| Compound | System | Theory | Remark | Enthalpy (energy) relative to the AbbA BccB stacking [meV per unit cell] | Interlayer gap Δz between the interfacial atomic planes [angstrom] |
|---|---|---|---|---|---|
| parallel-stacked bilayer GaS (AbbA AbbA) | under a vertical pressure of 8 GPa, sites lettered from the bottom, anions in capitals | DFT (LDA) | not checked against measurements | 397.57 | 3.073 |